Calculated properties

PBEsol on HSE06 geometries predicts that the Ta-Zn pair (Ta_Sn–Zn_Sn) in rutile SnO2 in P4_2/mnm, #136 (charge +1, spin 1, about C1 symmetry, nucleus: Sn with 6 O at 2.02 to 2.21 Å, 3.69 Å from the atom with the most spin) (remark: not a gapped ground state in this method; the isotropic part lacks core polarization) has an isotropic ¹¹⁹Sn hyperfine coupling a of 85.5 MHz and an axial ¹¹⁹Sn hyperfine coupling b (A∥ = a + 2b) of 2.29 MHz.
r2SCAN with HSE06 band edges predicts that Cr at an interstitial site in AlGa7As8 in F-43m, #216 (ordered alloy, chemical potentials referenced to the elemental phases) (remark: a lower state may be missing; not checked against measurements) has a formation energy with Fermi level in mid gap of 1.88 eV and a most stable charge with Fermi level in mid gap of 1 e.
r2SCAN+rVV10//rev-vdW-DF2 predicts that the reaction Ru(dmbd)(CO)3* → Ru(CH3C(CH)C(CH2)CH3)(CO)3* + H* on Ru(0001) precovered with 3.8 CO per nm² (1.59 nm² cell, dmbd: 2,3-dimethylbutadiene) (remark: the same calculation in rev-vdW-DF2 missed its lab check on clean surfaces' barriers; the clean surface's value is doubtful) has an energy of the transition state less that on the clean surface, both relative to the gas of 0.02 eV.
r2SCAN+rVV10 predicts that a free-standing (110) film of 10 cation layers cut from zinc blende (F-43m) GaN (indexed on a 4.5 × 4.5 × 4.5 Å cell, 2×2 cell, with 3 HF taken up on each face per 57 Å² cell) (remark: not checked against measurements) has a mean cation Bader charge in cation layer 1 (counted from the surface, mean of both faces) of 1.70 e, a mean cation Bader charge in cation layer 2 (counted from the surface, mean of both faces) of 1.62 e, a mean cation Bader charge in cation layer 3 (counted from the surface, mean of both faces) of 1.61 e, a mean cation Bader charge in cation layer 4 (counted from the surface, mean of both faces) of 1.61 e and a mean cation Bader charge in cation layer 5 (counted from the surface, mean of both faces) of 1.61 e.
DFT (r2SCAN) gives F at the Σ11 (113)[1-10] symmetric tilt grain boundary of fcc Au (solute coverage of one atom per 0.71 nm²) (remark: not checked against measurements) a free-surface segregation energy from a substitutional site in bulk Au (negative if bound) (solute left where the cleavage finds it) of -0.80 eV.
DFT (r2SCAN) gives Cu on Zn's site next to S on O's site in wurtzite ZnO in P63mc (in its lowest form at each charge) (remark: not checked against measurements) a relaxation volume (charge 0) of 10.9 Å³, a slope of the formation energy with tensile biaxial strain in the (001) plane (charge 0) of -118 meV/%, a slope of the formation energy with tensile strain under uniaxial stress along [100] (charge 0, minimum over orientations) of -54 meV/% and a slope of the formation energy with tensile strain under uniaxial stress along [100] (charge 0, maximum over orientations) of -19 meV/%.
DFT (r2SCAN) predicts that an O atom (bonded to 3 In and 1 Ga; to 2 In and 1 Ga without the defect; 2.48 Å from the defect) at an O vacancy with one H 2.2 Å away (charge -1; as H on metal; the missing O was bonded to 2 Ga and 1 Zn; the metals nearest to the vacant site are Ga at 1.6 Å, Ga at 1.6 Å, Zn at 2.1 Å, Ga at 3.2 Å and Zn at 3.4 Å) in InGaZnO4 quenched into the amorphous state at 3 K ps⁻¹ (remark: not checked against measurements; a learned potential made the glass; metals trap two of the electrons, and in HSE06 such forms are almost never as stable as charge +1; without the cell's charged background, about 0.2 eV higher per unit of positive charge; with the core hole its sign may differ) has an initial-state O 1s binding-energy shift (relative to its element's mean in the defect-free film) of 0.10 eV and an initial-state O 1s binding-energy shift (relative to the same atom without the defect) of 0.04 eV.
DFT-PBEsol gives the polar Pca2₁ phase of Hf0.5Zr0.5O2 with 3.12 cat.% Ca and 6.25 cat.% Ta (σ = 0, single SQS configuration, Zr15Hf14Ta2CaO64) (remark: not checked against measurements) a Hill bulk modulus of 209 GPa and a Hill shear modulus of 106 GPa.